| formula | space group | method | result |
|---|---|---|---|
| cubic KCaCl3 | - | r2SCAN+rVV10 | shortest Ca–Cl bond length 2.66 Å; shortest K–Cl bond length 3.76 Å |
| Sr2Pt | C2/m | r2SCAN+rVV10 | first-neighbor distance r(Pt–Pt) 2.85 Å; shortest Sr–Pt bond length 3.05 Å |
| orthorhombic Ca3 Ga9 Pd2 | Immm | DFT (r2SCAN) | first-neighbor distance r(Ga–Ga) 2.57 Å; shortest Pd–Ga bond length 2.63 Å; shortest Ca–Ga bond length 3.07 Å |
| orthorhombic As1 Sr2 | Pnnm | r2SCAN+rVV10 | shortest Sr–As bond length 3.09 Å |
| monoclinic O4 Sc1 V1 Zn1 | C2/m | r2SCAN+U | shortest Zn–O bond length 1.98 Å; shortest V–O bond length 2.00 Å; shortest Sc–O bond length 2.09 Å |
| C4H8Cl3NO | Cc | r2SCAN+rVV10 | shortest C–H bond length 1.09 Å; shortest C–O bond length 1.24 Å; shortest C–N bond length 1.33 Å; shortest C–Cl bond length 1.77 Å |
| Sr2Pd5P2 | P4/mmm | DFT (r2SCAN) | first-neighbor distance r(P–P) 2.28 Å; shortest Pd–P bond length 2.43 Å; shortest Sr–Pd bond length 3.02 Å |
| C16H14FeN2O4S | P-1 | r2SCAN+rVV10 | shortest H–C bond length 1.08 Å; shortest H–O bond length 1.08 Å; shortest C–O bond length 1.15 Å; shortest N–C bond length 1.34 Å; shortest C–S bond length 1.75 Å; shortest Fe–C bond length 1.75 Å |
| monoclinic Ca2 Ir2 P1 | C2/c | DFT (r2SCAN) | shortest Ir–P bond length 2.33 Å; shortest Ca–Ir bond length 2.98 Å |
| tetragonal At6 Cs2 Ta1 | I4/mmm | r2SCAN+rVV10 | shortest Ta–At bond length 2.86 Å; shortest Cs–At bond length 4.12 Å |
| monoclinic Ba2 H7 In1 O7 | C2/c | DFT (r2SCAN) | shortest O–H bond length 0.96 Å; shortest In–O bond length 2.12 Å; shortest Ba–O bond length 2.64 Å |
| IrPd2Bi4 | C2/m | DFT (r2SCAN) | shortest Ir–Bi bond length 2.76 Å; shortest Pd–Bi bond length 2.77 Å |
| K4SiSe4 | P42/nmc | r2SCAN+rVV10 | shortest Si–Se bond length 2.29 Å; shortest K–Se bond length 3.30 Å |
| tetragonal Au3 Ga1 Sr2 Zn4 | P-4m2 | DFT (r2SCAN) | shortest Au–Zn bond length 2.59 Å; shortest Zn–Ga bond length 2.60 Å; shortest Sr–Zn bond length 3.37 Å |
| CrTiO4 | C2/m | r2SCAN+U | shortest Cr–O bond length 1.70 Å; shortest Ti–O bond length 1.83 Å |
| monoclinic Ni1 S2 Se4 Ta2 | C2/m | r2SCAN+rVV10 | shortest Ni–S bond length 2.18 Å; shortest Ni–Se bond length 2.33 Å; shortest Ta–S bond length 2.47 Å; shortest Ta–Se bond length 2.61 Å |
| cubic Au1 Bi4 Pt2 | Fd-3m | r2SCAN+rVV10 | shortest Au–Bi bond length 2.76 Å; shortest Pt–Bi bond length 2.76 Å |
| monoclinic Cu1 F6 Ti1 | C2/c | r2SCAN+U | shortest Ti–F bond length 1.86 Å; shortest Cu–F bond length 1.90 Å |
| monoclinic Ca2 Cl8 Sr1 V1 | P2/m | r2SCAN+U+rVV10 | shortest V–Cl bond length 2.51 Å; shortest Ca–Cl bond length 2.73 Å; shortest Sr–Cl bond length 2.83 Å |
| monoclinic Fe1 Pt1 Se4 | C2/m | r2SCAN+rVV10 | shortest Fe–Se bond length 2.44 Å; shortest Pt–Se bond length 2.50 Å |
| triclinic Cs1 O5 P1 Te1 | P-1 | DFT (r2SCAN) | shortest P–O bond length 1.49 Å; shortest Te–O bond length 1.88 Å; shortest Cs–O bond length 2.94 Å |
| tetragonal Sb1 Ti1 V2 | P4_2/mmc | DFT (r2SCAN) | first-neighbor distance r(V–V) 2.46 Å; first-neighbor distance r(Ti–Ti) 2.55 Å; shortest Ti–Sb bond length 2.82 Å |
| rhombohedral Ag1 Ga1 Te2 | R3m | r2SCAN+rVV10 | shortest Ga–Te bond length 2.53 Å; shortest Ag–Te bond length 2.69 Å |
| Cu3InTiS4 | P21/m | DFT (r2SCAN) | shortest Ti–S bond length 2.23 Å; shortest Cu–S bond length 2.27 Å; shortest In–S bond length 2.89 Å |